PBEsol on HSE06 geometries predicts that a pair made of a Ge atom occupying an Al lattice site and a Zr atom occupying an Al lattice site in corundum (alumina) (charge -1, spin 1/2, about C3 symmetry, nucleus: Zr with 6 O at 2.01 to 2.18 Å, part of the defect, 2.68 Å from the atom with the most spin) (remark: the isotropic part is numerically unsure by about 3 MHz; the isotropic part lacks core polarization) has an isotropic ⁹¹Zr HFCC of -25.2 MHz.
HSE06 hybrid DFT gives a pair made of a Mg atom occupying a Si lattice site and a N atom occupying a C lattice site in 4H-silicon carbide (4H polytype, charge 0, spin 1/2, on the hexagonal site of C and the quasi-cubic site of Si, about C1 symmetry, nucleus: Si with 4 C at 1.85 to 1.88 Å, 1.85 Å from the atom with the most spin, mean of 2 alike) (remark: the isotropic part lacks core polarization) a Fermi-contact hyperfine coupling a for silicon-29 of 27.6 MHz and an anisotropic ²⁹Si hyperfine constant b (A∥ = a + 2b) of -0.71 MHz.
r2SCAN meta-GGA gives a Zn atom (bonded to 4 O; to 5 O without the defect; 2.89 Å from the defect) at interstitial H (charge -1; as a hydroxyl; nearest metals Ga at 2.5 Å, Ga at 2.5 Å, Ga at 2.7 Å, Ga at 2.9 Å and Zn at 2.9 Å) in amorphous 1:4:1 indium-gallium-zinc oxide (remark: not checked against measurements; a learned potential made the glass; metals trap two of the electrons, and in HSE06 such forms are almost never as stable as charge +1; includes a lasting rearrangement of the glass; without the cell's charged background, about 0.2 eV higher per unit of positive charge; with the core hole its sign may differ) an initial-state chemical shift of the Zn 1s binding energy from its mean in the defect-free film of 0.29 eV and a Zn 1s binding energy shift in the initial-state approximation, relative to the same atom without the defect of -0.01 eV.
dielectric-dependent r2SCAN hybrid on r2SCAN geometries predicts that Bi on Ge's site at the 90° Shockley partial in Ge (Fd-3m) (Burgers vector 1/6⟨112⟩, line along ⟨110⟩, glide plane (111), core structure: glide set, with the double-period reconstruction, one defect per 16.1 Å of line) (remark: the same calculation in r2SCAN missed its lab check in Si; an electronic state is unsure) has an Eb to the dislocation (q = +1, Eb > 0 attractive) of 0.39 eV.